Computed values

WC gives tetragonal Ir2ZnGa [P4/mmm] a density of states within about 0.2 eV of the Fermi level of 0.216 states/eV per atom and a mean Fermi velocity of 9.991 10⁵ m/s. BEEF-vdW predicts that tetragonal Sr3Ca4Zn(110) [P4/mmm] (13.7 Å film) has a density of states within about 0.2 eV of the Fermi level of 1.243 states/eV per atom. r²SCAN gives a film, in (10-11) orientation, of Ti3In2 (about 8 Å thick ({411} on the underlying cubic axes), with Tl for the outermost In) a density of states within about 0.2 eV of the Fermi level of 0.654 states/eV per atom, a spin polarisation near the Fermi level of 8.43 % and a largest spin moment on one atom of 0.904 μB. r²SCAN gives orthorhombic Pt3Sb2(110) [Ibam] (22.3 Å film) a density of states within about 0.2 eV of the Fermi level of 0.331 states/eV per atom. r2SCAN+SOC predicts that tetragonal Pt4PdZn5(110) [P4/mmm] (8.0 Å film) (remark: doubtful) has a density of states within about 0.2 eV of the Fermi level of 0.422 states/eV per atom. rVV10 predicts that a 2D sheet of monoclinic Zr4S5SeTe2 [Pm] (2 layers) has a density of states within about 0.2 eV of the Fermi level of 0.155 states/eV per atom. GGA-PBEsol predicts that tetragonal ScNbSi(001) [P4/nmm] (14.6 Å film) has a density of states within about 0.2 eV of the Fermi level of 0.847 states/eV per atom. r2SCAN+D3(BJ) predicts that cubic Pd2ZnIn(110) [Fm-3m] (4.4 Å film) has a density of states within about 0.2 eV of the Fermi level of 0.421 states/eV per atom. TM predicts that the (100) surface of MgAg2Cu [I4/mmm] (8.0 Å film) has a density of states within about 0.2 eV of the Fermi level of 0.351 states/eV per atom. LDA predicts that hexagonal NiZn2Al6 [P-62m] has a density of states within about 0.2 eV of the Fermi level of 0.297 states/eV per atom. LDA predicts that orthorhombic YIrGa(001) [Pnma] (3.8 Å film) (remark: doubtful) has a density of states within about 0.2 eV of the Fermi level of 0.524 states/eV per atom. GGA-PBEsol predicts that monoclinic cobalt digermanide(100) [C2/m] (3.6 Å film) (remark: doubtful) has a density of states within about 0.2 eV of the Fermi level of 0.841 states/eV per atom. r²SCAN predicts that tetragonal ThIrSi3(100) [I4mm] (8.5 Å film) has a density of states within about 0.2 eV of the Fermi level of 0.302 states/eV per atom. r²SCAN gives tetragonal Y3Ag2Al(110) [P4/mmm] (5.0 Å film) a density of states within about 0.2 eV of the Fermi level of 1.288 states/eV per atom. WC predicts that trigonal Rh2NiIn3(10-10) [P-3m1] (3.9 Å film) (remark: doubtful) has a density of states within about 0.2 eV of the Fermi level of 0.443 states/eV per atom. GGA-PBEsol predicts that LuVO3 perovskite(001) (7.7 Å film) has a density of states within about 0.2 eV of the Fermi level of 0.417 states/eV per atom, a spin polarisation near the Fermi level of 99.97 % and a largest spin moment on one atom of 1.556 μB. HISS gives tetragonal Sc4CoCu3(110) [P4/mmm] (11.2 Å film) a density of states within about 0.2 eV of the Fermi level of 0.451 states/eV per atom, a spin polarisation near the Fermi level of 16.55 % and a largest spin moment on one atom of 1.693 μB. r²SCAN gives monoclinic ScAlGe(100) [C2/m] (12.3 Å film) a density of states within about 0.2 eV of the Fermi level of 0.539 states/eV per atom. optB88-vdW predicts that a 2D sheet of monoclinic HfTaSe2Te2 [P2/m] (1 layer) has a density of states within about 0.2 eV of the Fermi level of 0.469 states/eV per atom. TASK predicts that a film, in (110) orientation, of MgLaNiAl (about 8 Å thick (on the ordered crystal's own axes), with Tl for the outermost Al) has a density of states within about 0.2 eV of the Fermi level of 0.737 states/eV per atom. r²SCAN predicts that the (110) surface of NpTe [Fm-3m] (12.9 Å film) (remark: doubtful) has a density of states within about 0.2 eV of the Fermi level of 0.836 states/eV per atom and a spin polarisation near the Fermi level of 48.41 %. GGA-PBEsol gives tetragonal Ti4MoIr3 [I4/mmm] a density of states within about 0.2 eV of the Fermi level of 0.535 states/eV per atom, a shear modulus (Hill average) of 83.59 GPa, a Young's modulus (Hill average) of 224.4 GPa, an elastic constant C11 of 370.3 GPa, an elastic constant C12 of 163.2 GPa and an elastic constant C13 of 166.3 GPa. HSE12 gives hexagonal VNbCSn(11-20) [P-6m2] (7.9 Å film) a density of states within about 0.2 eV of the Fermi level of 0.394 states/eV per atom. rev-vdW-DF2 gives PtCu3 [I4/mmm] a density of states within about 0.2 eV of the Fermi level of 0.274 states/eV per atom.